DFT results

Task: estimate the r²SCAN+rVV10 result for polar orthorhombic ZrO2 (space group 29) with cation-site Tb at 18.8% and compensating O vacancies on 4.69% of the O sublattice (fully relaxed, one Zr26Tb6O61 SQS, uniform switching through the tetragonal P4_2/nmc structure) (remark: not checked against measurements; the polar phase is strongly distorted; a more distorted form of the stress-free polar phase is lower; the tetragonal structure is distorted; the reversed state isn't stable).
Answer: Eb to reach the tetragonal phase 2.0 meV per formula unit

Task: estimate the r²SCAN on HSE06 geometries result for arsenic on the gallium site paired with tin replacing gallium (AsGa–SnGa) in gallium arsenide (charge state 0, total spin 1/2, point group approx. Cs).
Answer: sum of As atomic spin populations 0.83 electrons, sum of Ga atomic spin populations 0.16 electrons and sum of Sn atomic spin populations 0.01 electrons

Task: estimate the B3LYP-D4/C-PCM result for the intermediate in the aqueous cleavage of the Si-O bond of Si-OH at a corner of the cage Si4O6, whose other corners bear H (a cluster model of SiO2) by F⁻ (3 further explicit waters, etchant at 1 mol/L, associative path; at this point: adduct).
Answer: Si–O_LG distance (LG: leaving group) 1.673 Å, new Si–F bond length 1.691 Å and ∠(new ligand–central atom–leaving group) 87 °

Q: What does harmonic transition-state theory on optB88-vdW//rev-vdW-DF2 give for the bond-breaking step that turns adsorbed CH3CH2CH2C into adsorbed CH3CH2CHC plus hydrogen adatom on Al/Ru-terminated RuAl(110) (remark: the same calculation in rev-vdW-DF2 missed its lab check on barriers)?
A: The log10 of the forward rate constant in s⁻¹ at 200 °C is 8.1, the log10 of the forward rate constant in s⁻¹ at 300 °C is 9.0, the log10 of the forward rate constant in s⁻¹ at 400 °C is 9.6 and the log10 of the backward rate constant in site⁻¹ s⁻¹ at 300 °C and unit coverages is 8.4.

Task: estimate the PBE0-D3(BJ)//ωB97X-D3(BJ) result for the gas-phase dissociative electron attachment e⁻ + Ni(OH)(hfac) → Ni(hfac) + OH⁻ (hfac: hexafluoroacetylacetonato) (remark: not checked against measurements).
Answer: 0 K thermochemical threshold energy 1.76 eV

Q: What does RPBE//rev-vdW-DF2 give for the reaction Ir(EtCp)(cod)* + O* → Ir(cyclo[CCH2CH2CHCHCH2CH2CH])(EtCp)* + OH* on Ir(111) precovered with 5.0 O per nm² (1.61 nm² cell, cod: 1,5-cyclooctadiene) (remark: a lower path, on which other bonds change too, may exist; only an estimate, as no saddle converged)?
A: The activation energy Ea (reference: reactants adsorbed separately) is 1.74 eV.

Task: estimate the HSE06-D3(BJ)//r²SCAN+rVV10 result for the reaction GeCl3* → GeCl2* + Cl* (decomposition of an adsorbed fragment; the group's Cl moves to a surface Ge atom that is two bonds from its site, and its Ge atom bonds to a surface Ge atom that is bonded to its site) at neighbouring atoms of two dimers in one row (Ge-GeCl3 and Ge-Cl) on clean Ge(001)-(2×1) apart from the reaction site (surface cell area 2.56 nm²) (remark: r2SCAN+rVV10 missed its lab check on barriers; other bonds change too; the forward barrier counts from a state in which a bond has already changed; the surface rearranged as it relaxed).
Answer: activation barrier from the start of the path 1.48 eV and barrier for the reverse reaction 0.47 eV

Q: What does optB88-vdW//rev-vdW-DF2 give for the bond-breaking step that turns adsorbed CH3CH(CH2)O into adsorbed CH3CHCH2 plus oxygen adatom on Si/Ti-terminated Ti5Si3(0001) (remark: the same calculation in rev-vdW-DF2 missed its lab check; the program warned about an electronic state; no saddle, as the path falls straight to the products; the top lies below the separated reactants or products)?
A: The proposed-path barrier height above the adsorbed initial state is -0.04 eV.